First-principles data

ordered TiS$_{0.5}$Se$_{1.5}$ (P3m1, trigonal), Ta on the Ti site (next to 6 Se), 1/8 substitution; PBE+D3(BJ); substitution energy: 0.65 eV
Cu$_{4}$LiY (F$\bar{4}$3m, cubic), Ag on the Cu site, 1/16 substitution; vdW-DF (remark: doubtful: it includes the strain energy of another functional's geometry); substitution energy: 0.31 eV
Pb$_{5}$Se$_{6}$Sn (P2/m, monoclinic), Ag on the Pb site (site 3 of 3), 1/10 substitution; PET-OMat-S (machine-learned potential); substitution energy: 1.18 eV
AlBiGaSb (R3m, rhombohedral), Se on the Sb site, 1/7 substitution; rev-vdW-DF2 (remark: doubtful: it includes the strain energy of another functional's geometry); substitution energy: -0.55 eV
ordered WSe$_{0.25}$Te$_{1.75}$ (Pm, monoclinic), Fe on the W site (site 1 of 4), 1/8 substitution; rev-vdW-DF2; substitution energy: 1.16 eV
CrSi$_{2}$ (chromium disilicide) (I4/mmm, tetragonal), Re on the Cr site, 1/9 substitution; DFT-r2SCAN (remark: doubtful: it includes the strain energy of another functional's geometry); substitution energy: -0.07 eV
LaO$_{6}$RuSc$_{2}$ (R3, rhombohedral), Al on the Ru site, 1/4 substitution; DFT-PBEsol; substitution energy: -5.96 eV
ordered SnS$_{1.5}$Se$_{0.5}$ (Pmc2$_{1}$, orthorhombic), I on the Se site, 1/4 substitution; SevenNet-0+D3(BJ) (machine-learned potential); substitution energy: -0.40 eV